Calculated properties

1. single Pb atom on freestanding 1T-SnS2 monolayer with one S vacancy in the top S layer: HSE06+rVV10 on r2SCAN+rVV10 geometries (remark: not checked against measurements) permeation barrier through the sheet from the upper side, relative to the adsorption site where the atom lands 2.05 eV, activation energy for passing through the sheet from below, starting from the landing site 1.98 eV
2. one Ta atom on suspended single-layer 1T-SnS2 with a closest-spaced pair of V_S, one per face: HSE06+rVV10 on r2SCAN+rVV10 geometries (remark: not checked against measurements; a trap on the path costs more to leave) Eb for penetration through the sheet, from the landing site 0.92 eV
3. one Cs atom on free-standing monolayer 1H-MoSe2 with a vacancy of one Mo and all its six Se neighbours: HSE06+rVV10 on r2SCAN+rVV10 geometries (remark: not checked against measurements; the empty opening is metastable; leaving the opening costs more) Eb for penetration through the sheet, from the landing site 1.06 eV
4. one Ir atom on free-standing monolayer h-BN with a four-atom hole (one N and its three neighbours) whose 6 rim atoms each carry one H: rev-vdW-DF2 on r2SCAN+rVV10 geometries (remark: not checked against measurements) Eb for penetration through the sheet, from the landing site 0.34 eV
5. one N guest atom on free-standing monolayer 1H-MoS2 with a top-and-bottom pair of V_S (closest possible): RPBE-D3(0) on r2SCAN+rVV10 geometries (remark: r2SCAN+rVV10 missed the one such barrier measured; bonds of the sheet break open; only between two bound sites, not for getting free; leaving the opening costs more; partly strain, at r2SCAN+rVV10's lattice constant) ΔE‡ for passage through the sheet (from the landing site) 0.31 eV
6. one B atom on free-standing monolayer h-BN with a six-atom pore (one ring) whose 6 edge atoms are each terminated by one H: RPBE-D3(0) on r2SCAN+rVV10 geometries (remark: r2SCAN+rVV10 missed the one such barrier measured; bonds of the sheet break open; a trap on the path costs more to leave; changing places with one of the sheet's atoms may be far easier; partly strain, at r2SCAN+rVV10's lattice constant) ΔE‡ for passage through the sheet (from the landing site) 0.99 eV
7. one Y atom on suspended single-layer 1H-MoSe2 with one O substituting for Se on the upper side: rev-vdW-DF2 on r2SCAN+rVV10 geometries (remark: not checked against measurements; from below, a trap on the path costs more to leave; assumes that the spin changes freely) permeation barrier through the sheet from the upper side, relative to the adsorption site where the atom lands 2.55 eV, activation energy for passing through the sheet from below, starting from the landing site 1.33 eV
8. one Nb atom on free-standing graphene with a divacancy rebuilt as three pentagons and three heptagons: HSE06+rVV10 on r2SCAN+rVV10 geometries (remark: not checked against measurements) Eb for penetration through the sheet, from the landing site 3.62 eV
9. one Cs atom on suspended single-layer 1H-WS2 with one O substituting for S on the upper side: HSE06+rVV10 on r2SCAN+rVV10 geometries (remark: not checked against measurements) permeation barrier through the sheet from the upper side, relative to the adsorption site where the atom lands 13.96 eV, activation energy for passing through the sheet from below, starting from the landing site 13.46 eV
10. one Fe atom on suspended single-layer 1H-WSe2 with one O substituting for Se on the upper side: r2SCAN+rVV10 (remark: not checked against measurements; assumes that the spin changes freely) permeation barrier through the sheet from the upper side, relative to the adsorption site where the atom lands 1.40 eV, activation energy for passing through the sheet from below, starting from the landing site 1.14 eV
11. single Hf atom on free-standing monolayer 1H-MoS2 doped with O at both S sites of one column: rev-vdW-DF2 on r2SCAN+rVV10 geometries (remark: not checked against measurements; the atom pulls one of the sheet's from its place) Eb for penetration through the sheet, from the landing site 3.31 eV
12. one Si atom on free-standing pristine graphene: r2SCAN+rVV10 (remark: r2SCAN+rVV10 missed the one such barrier measured; bonds of the sheet break open; the atom probably desorbs more easily than it passes; assumes that the spin changes freely) ΔE‡ for passage through the sheet (from the landing site) 6.59 eV
13. single Fe atom on freestanding monolayer 1H-MoSe2 with one Mo and three adjacent Se atoms removed from the upper face: r2SCAN+rVV10 (remark: not checked against measurements; leaving the opening costs more) permeation barrier through the sheet from the upper side, relative to the adsorption site where the atom lands 0.22 eV, activation energy for passing through the sheet from below, starting from the landing site 0.14 eV
14. single In adatom on free-standing pristine monolayer h-BN under 2% biaxial tensile strain: HSE06+rVV10 on r2SCAN+rVV10 geometries (remark: not checked against measurements) Eb for penetration through the sheet, from the landing site 8.91 eV